Simulation summary

[r2SCAN+rVV10 shifted to the HSE06 gap] tetragonal CsCl₂F (P4/mmm): refractive index at 589 nm (across c) = 1.51, refractive index at 589 nm (along c) = 2.25
[r2SCAN shifted to the HSE06 gap] tetragonal LiScCr₂O₈ (I-4m2): refractive index at 589 nm (across c) = 2.32, refractive index at 589 nm (along c) = 2.46